Simulation summary

r2SCAN+rVV10 predicts that the reaction [S]* + Mo(CO)6 → [S]Mo(CO)5* + CO at a full inhibitor layer of hexanethiol (bound by HexSH → C6H13* + S* + ½ H2; 2.6 per nm²) on bare Mo(110) (1.54 nm² cell) (remark: an unconfirmed saddle) has a transition-state Bader charge of the reacting S atom of -0.93 e, a transition-state Bader charge of the reacting Mo atom of 1.43 e and a transition-state Bader charge of the reacting C atom of 1.12 e. r2SCAN+rVV10 predicts that the reaction PhSH → SH* + C6H5* (PhSH = benzenethiol) on clean (111) facet of Cu (0.88 nm² cell) has a transition-state Bader charge of the reacting S atom of -0.15 e and a transition-state Bader charge of the reacting C atom of -0.22 e.